DFT results

When δ-hafnium nitride (0 0 1) (film 13.6 angstroms in thickness) is calculated with DFT-PBE, the work function is 2.32 eV. In experiments on HfN (Fm-3m), the work function is 3.7 eV.